Computed values

1. C$_{6}$H$_{7}$Br$_{2}$NO in P2$_{1}$/c: r2SCAN+rVV10 electron effective mass 3.20 mₑ
2. cesium metaborate in R$\bar{3}$c: DFT (r2SCAN) electron effective mass 0.54 mₑ